Calculated properties

Calculations on orthorhombic Sn₂SiGe₃ (space group Imm2, orthorhombic) with DFT-PBEsol yield a density of states within about 0.2 eV of the Fermi energy of 0.059 states/eV per atom.
With PBE+D3(BJ), we obtain for tetragonal KYTiTaO₆ (space group P4mm, tetragonal) a density of states within about 0.2 eV of the Fermi energy of 0.281 states/eV per atom.
With MS2, we obtain for tetragonal Sr₂AgTlO₄ (space group P4/mmm, tetragonal) a density of states within about 0.2 eV of the Fermi energy of 0.043 states/eV per atom.
Calculations on rock-salt YTe (space group Fm-3m) with PBEsol+SOC yield a density of states within about 0.2 eV of the Fermi energy of 0.583 states/eV per atom and a mean Fermi velocity ⟨vF⟩ of 7.719 10⁵ m/s.
Calculations on Ge3Si2C (space group Imm2) (+3% uniaxial strain along [001]) with GFN1-xTB (tight binding) yield a density of states within about 0.2 eV of the Fermi energy of 0.035 states/eV per atom, a ΔE vs. the undeformed cell of 4.845 meV atom⁻¹ and a uniaxial normal stress (compression negative) of 2.760 GPa.
With DFT (LDA), we obtain for tetragonal SrZn₂Ge₂ (space group I4/mmm, tetragonal) (at 1.5 gigapascals) a density of states within about 0.2 eV of the Fermi energy of 0.229 states/eV per atom.
With DFT (LDA), we obtain for Zr2Rh (space group I4/mcm) (-0.75% biaxial strain in the (001) plane) a density of states within about 0.2 eV of the Fermi energy of 1.317 states/eV per atom.
Calculations on monoclinic SnMoS₂Se₂ (space group Cm, monoclinic) with DFT-PBE yield a density of states within about 0.2 eV of the Fermi energy of 0.356 states/eV per atom.
Calculations on hexagonal WReSe₄ (space group P-6m2, hexagonal) with rSCAN yield a density of states within about 0.2 eV of the Fermi energy of 0.356 states/eV per atom, a spin polarization near EF of 88.02 % and a maximum local spin moment of 0.922 μ_B.
With DFT-PBE, we obtain for tetragonal Rh₂Cu (space group I4/mcm, tetragonal) (+0.5% (100) biaxial strain) a density of states within about 0.2 eV of the Fermi energy of 1.380 states/eV per atom, a spin polarization near EF of -14.41 %, a maximum local spin moment of 0.845 μ_B, a ΔE vs. the undeformed cell of 0.169 meV atom⁻¹ and an average in-plane stress (σxx + σyy)/2 (tensile > 0) of 0.371 GPa.
Calculations on rhombohedral MnAg (space group R-3m, rhombohedral) with DFT (LDA) (remark: not the ground state) yield a density of states within about 0.2 eV of the Fermi energy of 0.989 states/eV per atom, a mean Fermi velocity ⟨vF⟩ of 3.397 10⁵ m/s, a spin polarization near EF of -58.58 % and a maximum local spin moment of 3.412 μ_B.
Calculations on tetragonal Sr₂HfNbO₆ (space group I4/m, tetragonal) with DFT-PBE yield a density of states within about 0.2 eV of the Fermi energy of 0.249 states/eV per atom.
With DFT (LDA), we obtain for rhombohedral PtAgCu₂ (space group R3m, rhombohedral) a density of states within about 0.2 eV of the Fermi energy of 0.342 states/eV per atom and a mean Fermi velocity ⟨vF⟩ of 8.766 10⁵ m/s.
With DFT (r2SCAN), we obtain for trigonal In₂GaP₂Bi (space group P3m1, trigonal) (-0.5% (0001) biaxial strain) a density of states within about 0.2 eV of the Fermi energy of 0.023 states/eV per atom.
With DFT-PBEsol, we obtain for AlCu3 (space group Pmm2) a density of states within about 0.2 eV of the Fermi energy of 0.280 states/eV per atom, an isotropically averaged Drude plasma energy of 7.715 eV and a ρ × λ (directional average) of 8.415 10⁻¹⁶ Ω m².
Calculations on hexagonal dicobalt silicide (space group P6₃/mmc, hexagonal) with DFT-PBE yield a density of states within about 0.2 eV of the Fermi energy of 0.927 states/eV per atom.